crystal  symmetry  method  energy of formation [eV/atom]
Mg3MnRu3Sb3O20  Cmm2  DFT-r2SCAN  -1.74